DFT results

antiparallel bilayer of CdI2-type ZnBr2 on GaSe sliding from AbbA BaC to AbbA CbA stacking, site order bottom to top, uppercase = anion, coherently strained layers by DFT-LDA (remark: not checked against measurements) => peak interlayer shear stress (out of AbbA BaC stacking) 236 MPa